{"formula": "Ir(111)/Pca2_1-Hf0.5Zr0.5O2(111)/Ir(111) junction in short circuit", "case": "6 cation planes thick, ordered alloy, fcc Ir strained to fit the film, abrupt single-domain model, polarization counted from cubic fluorite, with 1/2 O added for each outermost cation at its top interface, polarized toward the top interface", "xc": "TASK on r2SCAN+rVV10 geometries", "remark": "not checked against measurements", "shift of the top interface's electron barrier from the stoichiometric interface's [eV]": 0.43}
{"formula": "(111)-oriented polar orthorhombic ZrO2 (space group Pca2_1) between short-circuited (0001)-oriented ruthenium electrodes", "case": "6 cation planes thick, hcp Ru strained to fit the film, abrupt single-domain model, polarization counted from cubic fluorite, with 1/2 O added and 1/2 H added for each outermost cation at its top interface, polarized toward the top interface", "xc": "LDA on r2SCAN+rVV10 geometries", "remark": "not checked against measurements", "shift of the top interface's electron barrier from the stoichiometric interface's [eV]": 0.41}
{"formula": "a shorted capacitor of polar (Pca21) Hf0.5Zr0.5O2 (001) between W(110) electrodes", "case": "8 cation planes thick, ordered alloy, bcc W strained to fit the film, abrupt single-domain model, polarization counted from cubic fluorite, with Zr in place of all the outermost cations at its top interface, polarized away from the top interface", "xc": "LDA on r2SCAN+rVV10 geometries", "remark": "not checked against measurements", "shift of the top interface's electron barrier from the stoichiometric interface's [eV]": 0.05}
{"formula": "a shorted capacitor of polar (Pca21) Hf0.5Zr0.5O2 (001) between Mo(110) electrodes", "case": "8 cation planes thick, ordered alloy, bcc Mo strained to fit the film, abrupt single-domain model, polarization counted from cubic fluorite, with W in place of all the outermost cations and 1 O added for each outermost cation at its top interface, polarized away from the top interface", "xc": "LDA on r2SCAN+rVV10 geometries", "remark": "not checked against measurements; the film became distorted at an interface", "shift of the top interface's electron barrier from the stoichiometric interface's [eV]": 0.80}
{"formula": "short-circuited Mo(110)/wurtzite Al0.67Sc0.33N(0001)/Mo(110) capacitor", "case": "8 cation planes thick, ordered alloy with zigzag chains of the rarer cation, bcc Mo strained to fit the film, abrupt single-domain model, with Al in place of all the outermost cations at its top interface, polarized toward the top interface", "xc": "r2SCAN+rVV10", "remark": "not checked against measurements", "shift of the top interface's electron barrier from the stoichiometric interface's [eV]": -0.07}
{"formula": "a shorted capacitor of polar (Pca21) ZrO2 (001) between Ti-ended TiN(111) electrodes", "case": "8 cation planes thick, rock-salt TiN strained to fit the film, abrupt single-domain model, polarization counted from cubic fluorite, with 1/2 H added for each outermost cation at its top interface, polarized away from the top interface", "xc": "PBEsol on r2SCAN+rVV10 geometries", "remark": "not checked against measurements; a band edge is near the Fermi level in r2SCAN+rVV10, so carriers may spill into the film; electrons in the film probably pin an interface's barrier; a band edge is near the Fermi level in r2SCAN+rVV10, so carriers may spill into the film in the reference capacitor; electrons in the film probably pin an interface's barrier in the reference capacitor", "shift of the top interface's electron barrier from the stoichiometric interface's [eV]": -0.09}
{"formula": "TiN/o-Hf0.5Zr0.5O2/TiN stack in short circuit ((001)-oriented Pca2_1 film, N-terminated (111) electrodes)", "case": "8 cation planes thick, ordered alloy, rock-salt TiN strained to fit the film, abrupt single-domain model, polarization counted from cubic fluorite, with 1 O removed for each outermost cation at its top interface, polarized away from the top interface", "xc": "PBEsol on r2SCAN+rVV10 geometries", "remark": "not checked against measurements; an electrode reconstructed in the reference capacitor", "shift of the top interface's electron barrier from the stoichiometric interface's [eV]": -0.39}
{"formula": "a shorted capacitor of tetragonal (P4mm) PbTiO3 (001) between SrO-ended SrRuO3(001) electrodes", "case": "17 cation planes thick, ending in TiO2, cubic perovskite SrRuO3 strained to fit the film, abrupt single-domain model, with Nb in place of all the outermost cations at its top interface, polarized away from the top interface", "xc": "LDA on r2SCAN+rVV10 geometries", "remark": "not checked against measurements; sensitive to the k-mesh; carriers spilled into the film in r2SCAN+rVV10, so barriers and fields reflect a pinned band edge, not the interface; electrons in the film probably pin an interface's barrier; sensitive to spin in the reference capacitor; a band edge is near the Fermi level in r2SCAN+rVV10, so carriers may spill into the film in the reference capacitor", "shift of the top interface's electron barrier from the stoichiometric interface's [eV]": -0.90}